Computed values

## C15 ZrW2, r2SCAN-relaxed structure
HSE06 + Boltzmann transport with a constant mean free path results
remark: not checked against measurements
three-axis average of the transverse orbital MR at a field-mean free path product of 100 T nm: 0.77 %
three-axis average of the transverse orbital MR at a field-mean free path product of 1000 T nm: 25 %
longitudinal Lorentz-force magnetoresistance Δρ/ρ_0 (three-axis mean, B × mean free path = 100 T nm): 0.13 %
longitudinal Lorentz-force magnetoresistance Δρ/ρ_0 (three-axis mean, B × mean free path = 1000 T nm): 4.9 %

## KB6 (Pm-3m), r2SCAN-relaxed structure
HSE06 + Boltzmann transport with a constant mean free path results
remark: not checked against measurements
three-axis average of the transverse orbital MR at a field-mean free path product of 100 T nm: 0.24 %
three-axis average of the transverse orbital MR at a field-mean free path product of 1000 T nm: 13 %
longitudinal Lorentz-force magnetoresistance Δρ/ρ_0 (three-axis mean, B × mean free path = 100 T nm): 0.12 %
longitudinal Lorentz-force magnetoresistance Δρ/ρ_0 (three-axis mean, B × mean free path = 1000 T nm): 2.9 %

## Ca7Ni4Sn13 (P4/m), r2SCAN structure
LAK + Boltzmann transport with a constant mean free path results
remark: not checked against measurements
three-axis average of the transverse orbital MR at a field-mean free path product of 100 T nm: 4.0 %
three-axis average of the transverse orbital MR at a field-mean free path product of 1000 T nm: 88 %
longitudinal Lorentz-force magnetoresistance Δρ/ρ_0 (three-axis mean, B × mean free path = 100 T nm): 1.9 %
longitudinal Lorentz-force magnetoresistance Δρ/ρ_0 (three-axis mean, B × mean free path = 1000 T nm): 22 %

## Mg2Ir5AlB2 (P4/mbm), r2SCAN-relaxed structure
LAK + Boltzmann transport with a constant mean free path results
remark: not checked against measurements
three-axis average of the transverse orbital MR at a field-mean free path product of 100 T nm: 5.0 %
three-axis average of the transverse orbital MR at a field-mean free path product of 1000 T nm: 100 %
longitudinal Lorentz-force magnetoresistance Δρ/ρ_0 (three-axis mean, B × mean free path = 100 T nm): 2.8 %
longitudinal Lorentz-force magnetoresistance Δρ/ρ_0 (three-axis mean, B × mean free path = 1000 T nm): 49 %

## RhSe2 (Pnma), structure optimized with r2SCAN, axes chosen so that a > c > b
PBEsol + Boltzmann transport with a constant mean free path results
remark: not checked against measurements; it has a gap, or nearly one, in some functional, so may be no metal
three-axis average of the transverse orbital MR at a field-mean free path product of 100 T nm: 1.7 %
three-axis average of the transverse orbital MR at a field-mean free path product of 1000 T nm: 62 %
longitudinal Lorentz-force magnetoresistance Δρ/ρ_0 (three-axis mean, B × mean free path = 100 T nm): 0.62 %
longitudinal Lorentz-force magnetoresistance Δρ/ρ_0 (three-axis mean, B × mean free path = 1000 T nm): 11 %

## MoCo2B4 (Immm), relaxed using the r2SCAN functional, a the shortest axis and c the longest
LAK + Boltzmann transport with a constant mean free path results
remark: not checked against measurements
three-axis average of the transverse orbital MR at a field-mean free path product of 100 T nm: 0.75 %
three-axis average of the transverse orbital MR at a field-mean free path product of 1000 T nm: 25 %
longitudinal Lorentz-force magnetoresistance Δρ/ρ_0 (three-axis mean, B × mean free path = 100 T nm): 0.32 %
longitudinal Lorentz-force magnetoresistance Δρ/ρ_0 (three-axis mean, B × mean free path = 1000 T nm): 11 %

## Zr2Zn (I4/mmm), r2SCAN-relaxed structure
r2SCAN with spin–orbit coupling + Boltzmann transport with a constant mean free path results
remark: not checked against measurements; the lattice has imaginary phonons at 295 K in one or more functionals
three-axis average of the transverse orbital MR at a field-mean free path product of 100 T nm: 0.87 %
three-axis average of the transverse orbital MR at a field-mean free path product of 1000 T nm: 38 %
longitudinal Lorentz-force magnetoresistance Δρ/ρ_0 (three-axis mean, B × mean free path = 100 T nm): 0.38 %
longitudinal Lorentz-force magnetoresistance Δρ/ρ_0 (three-axis mean, B × mean free path = 1000 T nm): 17 %

## Lu2Pt (Pnma), structure optimized with r2SCAN, axes chosen so that c > a > b
r2SCAN with spin–orbit coupling + Boltzmann transport with a constant mean free path results
remark: not checked against measurements
three-axis average of the transverse orbital MR at a field-mean free path product of 100 T nm: 2.6 %
three-axis average of the transverse orbital MR at a field-mean free path product of 1000 T nm: 74 %
longitudinal Lorentz-force magnetoresistance Δρ/ρ_0 (three-axis mean, B × mean free path = 100 T nm): 0.91 %
longitudinal Lorentz-force magnetoresistance Δρ/ρ_0 (three-axis mean, B × mean free path = 1000 T nm): 18 %

## NiGe2 (Cmce), structure relaxed with r2SCAN, axes chosen so that a > b > c
r2SCAN with spin–orbit coupling + Boltzmann transport with a constant mean free path results
remark: not checked against measurements
three-axis average of the transverse orbital MR at a field-mean free path product of 100 T nm: 2.5 %
three-axis average of the transverse orbital MR at a field-mean free path product of 1000 T nm: 57 %
longitudinal Lorentz-force magnetoresistance Δρ/ρ_0 (three-axis mean, B × mean free path = 100 T nm): 0.82 %
longitudinal Lorentz-force magnetoresistance Δρ/ρ_0 (three-axis mean, B × mean free path = 1000 T nm): 15 %

## TaCr2 (P6_3/mmc), r2SCAN-relaxed structure
LAK + Boltzmann transport with a constant mean free path results
remark: not checked against measurements
three-axis average of the transverse orbital MR at a field-mean free path product of 100 T nm: 1.2 %
three-axis average of the transverse orbital MR at a field-mean free path product of 1000 T nm: 27 %
longitudinal Lorentz-force magnetoresistance Δρ/ρ_0 (three-axis mean, B × mean free path = 100 T nm): 0.34 %
longitudinal Lorentz-force magnetoresistance Δρ/ρ_0 (three-axis mean, B × mean free path = 1000 T nm): 6.5 %

## CaAuBi (P63mc), r2SCAN structure
r2SCAN + Boltzmann transport with a constant mean free path results
remark: not checked against measurements; without dispersion, so weakly bound layers or chains may lie too far apart; its Fermi surface is small, so slight doping could change this greatly
three-axis average of the transverse orbital MR at a field-mean free path product of 100 T nm: 6.8 %
three-axis average of the transverse orbital MR at a field-mean free path product of 1000 T nm: 170 %
longitudinal Lorentz-force magnetoresistance Δρ/ρ_0 (three-axis mean, B × mean free path = 100 T nm): 2.9 %
longitudinal Lorentz-force magnetoresistance Δρ/ρ_0 (three-axis mean, B × mean free path = 1000 T nm): 25 %

## BaRh2B2 (I4/mmm), r2SCAN-relaxed structure
HSE06 + Boltzmann transport with a constant mean free path results
remark: not checked against measurements
three-axis average of the transverse orbital MR at a field-mean free path product of 100 T nm: 2.8 %
three-axis average of the transverse orbital MR at a field-mean free path product of 1000 T nm: 80 %
longitudinal Lorentz-force magnetoresistance Δρ/ρ_0 (three-axis mean, B × mean free path = 100 T nm): 0.92 %
longitudinal Lorentz-force magnetoresistance Δρ/ρ_0 (three-axis mean, B × mean free path = 1000 T nm): 13 %

## ThSi2-type YSi2 (I4_1/amd), r2SCAN-relaxed structure
r2SCAN with spin–orbit coupling + Boltzmann transport with a constant mean free path results
remark: not checked against measurements
three-axis average of the transverse orbital MR at a field-mean free path product of 100 T nm: 2.0 %
three-axis average of the transverse orbital MR at a field-mean free path product of 1000 T nm: 65 %
longitudinal Lorentz-force magnetoresistance Δρ/ρ_0 (three-axis mean, B × mean free path = 100 T nm): 1.3 %
longitudinal Lorentz-force magnetoresistance Δρ/ρ_0 (three-axis mean, B × mean free path = 1000 T nm): 28 %

## LaPt2B (P6_222), r2SCAN-relaxed structure
PBEsol + Boltzmann transport with a constant mean free path results
remark: not checked against measurements
three-axis average of the transverse orbital MR at a field-mean free path product of 100 T nm: 1.4 %
three-axis average of the transverse orbital MR at a field-mean free path product of 1000 T nm: 48 %
longitudinal Lorentz-force magnetoresistance Δρ/ρ_0 (three-axis mean, B × mean free path = 100 T nm): 0.40 %
longitudinal Lorentz-force magnetoresistance Δρ/ρ_0 (three-axis mean, B × mean free path = 1000 T nm): 8.7 %

## Lu2Au (Pnma), r2SCAN structure, axes b < a < c
r2SCAN + Boltzmann transport with a constant mean free path results
remark: not checked against measurements
three-axis average of the transverse orbital MR at a field-mean free path product of 100 T nm: 3.4 %
three-axis average of the transverse orbital MR at a field-mean free path product of 1000 T nm: 71 %
longitudinal Lorentz-force magnetoresistance Δρ/ρ_0 (three-axis mean, B × mean free path = 100 T nm): 1.8 %
longitudinal Lorentz-force magnetoresistance Δρ/ρ_0 (three-axis mean, B × mean free path = 1000 T nm): 26 %

## Lu3Ni8Al (P63/mmc), r2SCAN structure
LAK + Boltzmann transport with a constant mean free path results
remark: not checked against measurements
three-axis average of the transverse orbital MR at a field-mean free path product of 100 T nm: 4.5 %
three-axis average of the transverse orbital MR at a field-mean free path product of 1000 T nm: 83 %
longitudinal Lorentz-force magnetoresistance Δρ/ρ_0 (three-axis mean, B × mean free path = 100 T nm): 2.1 %
longitudinal Lorentz-force magnetoresistance Δρ/ρ_0 (three-axis mean, B × mean free path = 1000 T nm): 25 %